{"formula": "Ag3AsSe4", "sg": "Pmn21, no. 31", "xc": "r2SCAN+rVV10", "electron occupation of the 4d subshell per silver atom": 9.8, "Ag 4d-band center vs. VBM (occupied states) [eV]": -3.74, "electron occupation of the 4s subshell per arsenic atom": 1.5, "As 4s-band center vs. VBM (occupied states) [eV]": -12.76, "electron occupation of the 4p subshell per arsenic atom": 2.9, "electron occupation of the 4p subshell per selenium atom": 4.6}